{"formula": "bixbyite diindium trioxide", "case": "phosphorus at the oxygen position, net spin 1 μB at charge +4 and 0 μB at charge +3", "xc": "hybrid DFT (HSE06)", "remark": "it has rearranged away from the named sites; one charge is never the lowest (negative U); one vibration describes it poorly; such values missed their lab check", "Huang–Rhys factor S for relaxation in charge state +4 from the geometry of charge state +3": 48, "effective harmonic phonon energy of the q = +4 potential energy curve in the +4/+3 configuration coordinate diagram [meV]": 20, "Huang–Rhys factor S for relaxation in charge state +3 from the geometry of charge state +4": 42, "effective harmonic phonon energy of the q = +3 potential energy curve in the +4/+3 configuration coordinate diagram [meV]": 14, "free-to-bound emission linewidth at 0 K (electron capture in charge state +4) [eV]": 0.31}
{"formula": "beta-trisilicon tetranitride", "case": "niobium at the silicon position, net spin 1 μB at charge -2 and 0 μB at charge -3", "xc": "DD-r2SCAN", "remark": "one charge is never the lowest (negative U); one vibration describes it poorly; such values missed their lab check", "Huang–Rhys factor S for relaxation in charge state -2 from the geometry of charge state -3": 37, "effective harmonic phonon energy of the q = -2 potential energy curve in the -2/-3 configuration coordinate diagram [meV]": 53, "Huang–Rhys factor S for relaxation in charge state -3 from the geometry of charge state -2": 21, "effective harmonic phonon energy of the q = -3 potential energy curve in the -2/-3 configuration coordinate diagram [meV]": 42, "emission linewidth at 0 K for hole capture by the -3 charge state [eV]": 0.45}
{"formula": "diamond cubic Si", "sg": "Fd-3m", "case": "interstitial Be, net spin 0 μB at charge +2 and 1 μB at charge +1", "xc": "hybrid DFT (HSE06)", "remark": "one vibration describes it poorly; such values missed their lab check", "Huang–Rhys factor S for relaxation in charge state +2 from the geometry of charge state +1": 4.6, "effective harmonic phonon energy of the q = +2 potential energy curve in the +2/+1 configuration coordinate diagram [meV]": 27, "Huang–Rhys factor S for relaxation in charge state +1 from the geometry of charge state +2": 1.6, "effective harmonic phonon energy of the q = +1 potential energy curve in the +2/+1 configuration coordinate diagram [meV]": 20, "emission linewidth at 0 K for hole capture by the +1 charge state [eV]": 0.02}
{"formula": "monoclinic hafnium(IV) oxide", "sg": "P2_1/c", "case": "copper at the hafnium position, net spin 1 μB at charge 0 and 2 μB at charge -1, in a metastable form at charge -1", "xc": "DFT (r2SCAN)", "remark": "the same atoms are lower as another defect; a lower electronic state was found; one vibration describes it poorly; from an extrapolated curve; such values missed their lab check", "Huang–Rhys factor S for relaxation in charge state 0 from the geometry of charge state -1": 36}
{"formula": "beta-gallium sesquioxide", "case": "arsenic at the oxygen position, on the O site with 3 Ga neighbours at a mean 1.91 Å, net spin 0 μB at charge +1 and 1 μB at charge 0, in a metastable form at charge +1", "xc": "hybrid DFT (HSE06)", "remark": "a lower electronic state was found; one charge is never the lowest (negative U); one vibration describes it poorly; from an extrapolated curve; such values missed their lab check", "Huang–Rhys factor S for relaxation in charge state 0 from the geometry of charge state +1": 49}
{"formula": "quartz (silicon(IV) oxide)", "sg": "P3_221", "case": "carbon at the oxygen position, net spin 1 μB at charge -1 and 0 μB at charge -2", "xc": "DFT (r2SCAN)", "remark": "one vibration describes it poorly; such values missed their lab check", "Huang–Rhys factor S for relaxation in charge state -1 from the geometry of charge state -2": 19, "effective harmonic phonon energy of the q = -1 potential energy curve in the -1/-2 configuration coordinate diagram [meV]": 76, "Huang–Rhys factor S for relaxation in charge state -2 from the geometry of charge state -1": 34, "effective harmonic phonon energy of the q = -2 potential energy curve in the -1/-2 configuration coordinate diagram [meV]": 62, "emission linewidth at 0 K for hole capture by the -2 charge state [eV]": 0.52}
{"formula": "sinoite (disilicon dinitride oxide)", "case": "tin at the silicon position, net spin 1 μB at charge -1 and 0 μB at charge -2", "xc": "HISS", "remark": "one charge is never the lowest (negative U); one vibration describes it poorly; such values missed their lab check", "Huang–Rhys factor S for relaxation in charge state -1 from the geometry of charge state -2": 70, "effective harmonic phonon energy of the q = -1 potential energy curve in the -1/-2 configuration coordinate diagram [meV]": 30, "Huang–Rhys factor S for relaxation in charge state -2 from the geometry of charge state -1": 39, "effective harmonic phonon energy of the q = -2 potential energy curve in the -1/-2 configuration coordinate diagram [meV]": 48, "emission linewidth at 0 K for hole capture by the -2 charge state [eV]": 0.59}
{"formula": "indium gallium zinc oxide", "sg": "P2/m", "case": "tin–vacancy complex (Sn_{Ga}–V_{O}), with its cations ordered, on the O site with 1 Ga + 3 In neighbours at a mean 2.15 Å, net spin 0 μB at charge +3 and 1 μB at charge +2, in a metastable form at charge +2", "xc": "DFT (r2SCAN)", "remark": "one charge is never the lowest (negative U); the pair isn't bound at some charges; one vibration describes it poorly; from an extrapolated curve; such values missed their lab check", "Huang–Rhys factor S for relaxation in charge state +2 from the geometry of charge state +3": 47}
{"formula": "4H-carborundum", "sg": "P6_3mc", "case": "hydrogen interstitial defect, net spin 0 μB at charge +1 and 1 μB at charge 0", "xc": "DD-r2SCAN", "remark": "one charge is never the lowest (negative U); one vibration describes it poorly; such values missed their lab check", "Huang–Rhys factor S for relaxation in charge state +1 from the geometry of charge state 0": 17, "effective harmonic phonon energy of the q = +1 potential energy curve in the +1/0 configuration coordinate diagram [meV]": 153, "effective harmonic phonon energy of the q = 0 potential energy curve in the +1/0 configuration coordinate diagram [meV]": 73}
{"formula": "sapphire (aluminum(III) oxide)", "case": "selenium at the oxygen position, net spin 0 μB at charge +6 and 1 μB at charge +5", "xc": "HISS", "remark": "it has rearranged away from the named sites; an unsure charge correction; one vibration describes it poorly; such values missed their lab check", "Huang–Rhys factor S for relaxation in charge state +6 from the geometry of charge state +5": 26, "effective harmonic phonon energy of the q = +6 potential energy curve in the +6/+5 configuration coordinate diagram [meV]": 51, "Huang–Rhys factor S for relaxation in charge state +5 from the geometry of charge state +6": 71, "effective harmonic phonon energy of the q = +5 potential energy curve in the +6/+5 configuration coordinate diagram [meV]": 40, "free-to-bound emission linewidth at 0 K (electron capture in charge state +6) [eV]": 0.74}
{"formula": "hafnium(IV) silicate", "sg": "I4_1/amd", "case": "phosphorus at the silicon position, net spin 1 μB at charge -2 and 0 μB at charge -3", "xc": "hybrid DFT (HSE06)", "remark": "one charge is never the lowest (negative U); it has rearranged away from the named sites; one vibration describes it poorly; such values missed their lab check", "Huang–Rhys factor S for relaxation in charge state -2 from the geometry of charge state -3": 45, "effective harmonic phonon energy of the q = -2 potential energy curve in the -2/-3 configuration coordinate diagram [meV]": 44, "Huang–Rhys factor S for relaxation in charge state -3 from the geometry of charge state -2": 54, "effective harmonic phonon energy of the q = -3 potential energy curve in the -2/-3 configuration coordinate diagram [meV]": 34, "emission linewidth at 0 K for hole capture by the -3 charge state [eV]": 0.46}
{"formula": "α-gallium mononitride", "case": "fluorine at the nitrogen position, net spin 0 μB at charge +2 and 1 μB at charge +1", "xc": "DD-r2SCAN", "remark": "one charge is never the lowest (negative U); one vibration describes it poorly; from an extrapolated curve; such values missed their lab check", "Huang–Rhys factor S for relaxation in charge state +1 from the geometry of charge state +2": 31}